First-principles data

(010)-oriented Zr3N2 surface [Immm, orthorhombic], film thickness 9.0 Å | r2SCAN+SOC | specific surface energy 1.64 J m-2
(010)-oriented Sn3Ir2 surface [C2/c, monoclinic], film thickness 9.0 Å | HSE06 (remark: doubtful: it includes the strain energy of another functional's geometry) | specific surface energy 1.11 J m-2
(100)-oriented Ag3W5 surface [Immm, orthorhombic], film thickness 5.0 Å | r²SCAN (remark: doubtful: the cell's symmetry or starting geometry may have kept it from a lower structure) | specific surface energy 2.38 J m-2
(010)-oriented CoTi surface [Pnma, orthorhombic], film thickness 6.1 Å | PBEsol | specific surface energy 2.58 J m-2